Simulation summary

Task: estimate the BEEF-vdW on rev-vdW-DF2 geometries result for an ordered monolayer of the amine C4H11N (R-NH2 → RNH2*, R = butyl) on clean Cu(111) (grafting density 5.21 molecules/nm², 2 per simulation cell) (remark: this kind of calculation missed its lab check; such changes were mostly too negative; not every molecule is bonded to the surface).
Answer: work function change upon coating -2.00 eV